Simulation summary

one Li atom on free-standing graphene with a single C vacancy under 2% biaxial tensile strain, adsorption minimum, periodically repeated 71-atom sheet; r2SCAN+rVV10; work function (on the atom's side) 4.00 eV
CoSi in P2_13, free-standing (100) slab, 0.44 nm thick,, 8 atomic layers, both surfaces Co/Si-terminated and cleaved 0.87 Å above the next Co/Si layer; RPBE on rescaled r2SCAN geometries (remark: this method missed its lab check on elements' work functions; the relaxation wasn't fully converged); work function 4.50 eV
an adlayer of CHC on Ru(10-15), 1.35 nm² cell; rev-vdW-DF2; work function (8.9 per nm²) 3.93 eV; mean Bader charge per adsorbate (8.9 per nm²) -0.61 e
bare Mo(110), full inhibitor layer of butanethiol (bound by BuSH → C4H9S* + ½ H2), 1.54 nm² cell, 5.9 molecules per nm²; r2SCAN+rVV10; work function 2.61 eV
initially bare RuAl(110), after adsorbing 12.0 S per nm², 1.00 nm² cell; rev-vdW-DF2//r2SCAN+rVV10 (remark: a rebuilt layer, which a real surface needn't reach; r2SCAN+rVV10 missed its lab check on level shifts; r2SCAN+rVV10's magnetism here may be an artefact); work function 6.12 eV; change in work function from the unmodified surface 1.19 eV
pseudomorphic Rh on Pt(110), 3 monolayers; r2SCAN+rVV10 (remark: the slab's magnetism may be an artefact); work function 4.62 eV; shortest distance from the first layer to substrate Pt 2.70 Å; Bader charge per atom of the first layer 0.15 e; magnitude of the top layer's Hirshfeld spin moment per atom 1.12 μB; top layer's d-band centre relative to the Fermi level -1.84 eV
NH adsorbate layer on Si-terminated IrSi(011), indexed with b < a < c, simulation cell of 1.57 nm² in the surface plane; rev-vdW-DF2; work function (0.6 per nm²) 5.03 eV; mean Bader charge per adsorbate (0.6 per nm²) -1.05 e
an adlayer of SiCl on Si-terminated NiSi2(111), 1.15 nm² cell; rev-vdW-DF2 (remark: the surface itself rearranges; at best metastable in rev-vdW-DF2); work function (11.3 per nm²) 5.60 eV; mean Bader charge per adsorbate (11.3 per nm²) 0.03 e
coherent epitaxial Ag layer on clean TaC(100), 2 ML coverage; r2SCAN+rVV10; work function 3.93 eV; shortest distance from the first layer to substrate C 2.25 Å; Bader charge per atom of the first layer 0.01 e; magnitude of the top layer's Hirshfeld spin moment per atom 0.00 μB; top layer's d-band centre relative to the Fermi level -4.27 eV
an adlayer of CHC on Si-terminated CoSi2(111), 1.12 nm² cell; rev-vdW-DF2 (remark: the surface itself rearranges; lies above a mixture of thinner and denser layers in rev-vdW-DF2); work function (10.8 per nm²) 3.66 eV; mean Bader charge per adsorbate (10.8 per nm²) -1.49 e
RhSi in Pnma, free-standing (001) slab, 0.32 nm thick,, atomic layers: 4, termination: Si on Rh (both surfaces), as-cut outer layer spacing: 0.93 Å; PBEsol on rescaled r2SCAN geometries (remark: this method missed its lab check on elements' work functions; the relaxation wasn't fully converged); work function 4.78 eV
pseudomorphic Nb on Pd(111), 3 monolayers; r2SCAN+rVV10 (remark: the slab's magnetism may be an artefact); work function 5.16 eV; shortest distance from the first layer to substrate Pd 2.75 Å; Bader charge per atom of the first layer 0.38 e; magnitude of the top layer's Hirshfeld spin moment per atom 0.00 μB; top layer's d-band centre relative to the Fermi level 0.83 eV
Ir in Fm-3m, free-standing 1.33 nm thick (111) film, 6 atomic layers; PBEsol on rescaled r2SCAN geometries (remark: this method missed its lab check on elements' work functions); work function 5.66 eV
NiAl(110) + 1.1 I/nm² (adsorbed on the bare surface), lateral cell area of 0.92 nm²; r2SCAN+rVV10 (remark: this method missed its lab check on level shifts); work function 4.61 eV; change in work function from the unmodified surface -0.27 eV
overlayer of SiF on Si-terminated C49-TiSi2(021) (a < c < b setting), simulation cell of 1.36 nm² in the surface plane; rev-vdW-DF2; work function (11.1 per nm²) 6.20 eV; mean Bader charge per adsorbate (11.1 per nm²) -0.10 e
Al adatom overlayer on Rh(211), simulation cell of 1.07 nm² in the surface plane; rev-vdW-DF2; work function (0.9 per nm²) 5.03 eV; mean Bader charge per adsorbate (0.9 per nm²) 1.36 e; work function (3.7 per nm²) 4.79 eV; mean Bader charge per adsorbate (3.7 per nm²) 1.36 e; work function (5.6 per nm²) 4.76 eV; mean Bader charge per adsorbate (5.6 per nm²) 1.33 e
initially clean Cu(100) after adsorption of 11.8 N atoms per nm², lateral cell area of 1.01 nm²; rev-vdW-DF2//r2SCAN+rVV10 (remark: r2SCAN+rVV10 missed its lab check on level shifts; the slab may be too thin); work function 4.79 eV; change in work function from the unmodified surface 0.03 eV
Os in P6_3/mmc, isolated [10-10] wire in vacuum, 1.65 nm in diameter,, 72 atoms in one repeat length; r2SCAN meta-GGA (remark: this method missed its lab check on elements' work functions); work function 4.92 eV
initially clean Al(110) after adsorption of 8.9 N atoms per nm², lateral cell area of 0.90 nm²; RPBE//r2SCAN+rVV10 (remark: a rebuilt layer, which a real surface needn't reach; r2SCAN+rVV10 missed its lab check on level shifts); work function 3.26 eV; change in work function from the unmodified surface -0.77 eV
pseudomorphic niobium on tungsten (100), 3 ML coverage; r2SCAN+rVV10 (remark: the slab's magnetism may be an artefact); work function 4.02 eV; shortest distance from the first layer to substrate W 2.80 Å; Bader charge per atom of the first layer 0.43 e; magnitude of the top layer's Hirshfeld spin moment per atom 0.01 μB; top layer's d-band centre relative to the Fermi level 0.64 eV
Ta in Im-3m, isolated [111] wire in vacuum, 0.49 nm in diameter,, 3 atoms in one repeat length; PBEsol on rescaled r2SCAN geometries (remark: this method missed its lab check on elements' work functions); work function 4.13 eV
an adlayer of C2H5 on Al-terminated θ-CuAl2(001), 1.46 nm² cell; rev-vdW-DF2 (remark: the surface itself rearranges); work function (4.1 per nm²) 4.16 eV; mean Bader charge per adsorbate (4.1 per nm²) -0.70 e; work function (4.8 per nm²) 4.11 eV; mean Bader charge per adsorbate (4.8 per nm²) -0.69 e; work function (5.5 per nm²) 4.13 eV; mean Bader charge per adsorbate (5.5 per nm²) -0.69 e
Nb in Im-3m, free-standing (110) slab, 1.17 nm thick,, 5-layer slab; r2SCAN meta-GGA (remark: this method missed its lab check on elements' work functions); work function 4.59 eV
pseudomorphic molybdenum on palladium (110), θ = 1 ML; r2SCAN+rVV10 (remark: the program warned about an electronic state; the slab's magnetism may be an artefact); work function 4.15 eV; shortest distance from the first layer to substrate Pd 2.54 Å; Bader charge per atom of the first layer 0.62 e; magnitude of the top layer's Hirshfeld spin moment per atom 0.05 μB; top layer's d-band centre relative to the Fermi level -0.46 eV